Calculated properties

compound, symmetry, system, method, remark, result
alpha-TeO2, "P41212, #92", "Y_Te center, site fraction 1/8", HSE06 hybrid DFT, doubtful: it includes the strain energy of another functional's geometry, energy of substitution -5.60 eV
scandium indium chromium fluoride (ScInCrF6), "C2, #5", "(100) surface plane, slab thickness = 5.8 Å", r2SCAN meta-GGA, -, maximum spin magnetic moment on a single atom 3.235 Bohr magnetons
TaSn2S4Se2, "P-3m1, #164", -, rVV10, -, electronic DOS in a window of about ±0.4 eV centered on the Fermi energy 0.284 states/eV per atom
ReFe2Al3 intermetallic, "P2/m, #10", -, DFT (PBEsol), -, net spin moment 0.16 μB/atom
niobium cobalt phosphide (NbCoP), "Pnma, #62", "(010) surface plane, slab thickness = 7.1 Å", DFT (PBEsol), -, electronic DOS in a window of about ±0.2 eV centered on the Fermi energy 0.950 states/eV per atom
WCrMn4 intermetallic, "F-43m, #216", "Mn_W[0] center, 24-atom supercell, referenced to the pure elements", MACE-MPA-0 (machine-learned potential), "doubtful: the cells may differ in a second way, such as a distortion that only some of them made, so their differences needn't come from the stated change", formation energy E_f 0.47 eV
Nb5Ir4Rh intermetallic, "P4/mmm, #123", -, vdW-DF3-opt1, -, electronic DOS in a window of about ±0.4 eV centered on the Fermi energy 0.808 states/eV per atom
LaSc2Al3 intermetallic, "P4/mmm, #123", "(110) surface plane, slab thickness = 9.8 Å", HSE12s+SOC, -, vacuum work function 3.13 eV
TaMoS2Se2, "Pmc21, #26", "two-dimensional (2D) nanosheet, 4 layers thick", optB88-vdW, -, electronic DOS in a window of about ±0.2 eV centered on the Fermi energy 0.525 states/eV per atom
C3NH5Br, "P-1, #2", "two-dimensional (2D) nanosheet, 2 layers thick", rVV10, -, cleavage energy 0.37 J/m²
V2MoCr, Fm-3m, "Hf substituting for Mo, 1 in 8", r2SCAN meta-GGA, -, a 5.989 Å; average bond length at the dopant site (8 nearest neighbors) 2.671 Å; volumetric strain based on volume per atom 1.289 %
MgZrZn2 intermetallic, "Fm-3m, #225", "(110) surface plane, slab thickness = 11.5 Å", r2SCAN+D3(BJ), -, electronic DOS in a window of about ±0.2 eV centered on the Fermi energy 0.486 states/eV per atom
zirconium palladium germanide (ZrPd3Ge2), "Pmc21, #26", "Hf_Zr center, site fraction 1/4", DFT (PBEsol), -, electronic DOS in a window of about ±0.4 eV centered on the Fermi energy 0.561 states/eV per atom
La3Ag5Zn6 intermetallic, "C2/m, #12", "V_Zn[0] center (6-fold site), 28-atom supercell, referenced to the pure elements", DFT (PBEsol), -, formation energy E_f 0.91 eV
platinum bismuth telluride (Pt2BiTe3), "P-3m1, #164", "Sb_Bi center, site fraction 1/6", PET-OMAD-S (machine-learned potential), -, energy of substitution -0.08 eV
TaNi2Al5 intermetallic, "I4/mmm, #139", "W_Ta center, site fraction 1/5", HSE06 hybrid DFT, -, electronic DOS in a window of about ±0.4 eV centered on the Fermi energy 0.241 states/eV per atom
NbPd2 intermetallic, -, "slab cut parallel to the (110) plane, ~9 Å thick, outermost Nb replaced by Ti", HSE06 hybrid DFT, -, vacuum work function 4.31 eV
CrPd3Pt intermetallic, "Cm, #8", -, DFT (PBEsol), -, electronic DOS in a window of about ±0.4 eV centered on the Fermi energy 1.263 states/eV per atom; spin polarization P close to the Fermi level 33.26 %; G_H 71.68 GPa; VRH-averaged elastic modulus E 192.0 GPa; maximum spin magnetic moment on a single atom 2.686 Bohr magnetons; mixing energy relative to CrPd4 and CrPt4 in the I4/m structure -10.82 meV per atom
(001) GeSi4 surface, "I41/amd, #141", 13.7 Å film with H-terminated surfaces, DFT (PBEsol), -, ionisation energy 4.81 eV
RuCu3Ni5 intermetallic, "Imm2, #44", -, r2SCAN meta-GGA, -, bulk modulus B 201 GPa
titanium chromium chloride (TiCrCl6), -, two-dimensional (2D) nanosheet, DFT-LDA, -, maximum spin magnetic moment on a single atom 2.911 Bohr magnetons
Y8SnSb3Te4, "R-3m, #166", "Lu_Y center (next to 2 Sb, 1 Sn and 3 Te), 6.25% Lu-doped", DFT (PBEsol), -, electronic DOS in a window of about ±0.4 eV centered on the Fermi energy 0.336 states/eV per atom
weberite-type Na2Te2O7, -, "N_O center (3-fold site), site fraction 1/28", optB88-vdW, -, total spin magnetic moment of the cell 1 Bohr magnetons; maximum spin magnetic moment on a single atom 0.508 Bohr magnetons
Ag2HgO4, I41/a, "Cu substituting for Ag, 1 in 8", DFT-LDA, -, calculated largest E_g near the Fermi energy 0.636 eV; calculated highest occupied to lowest unoccupied eigenvalue gap 0.636 eV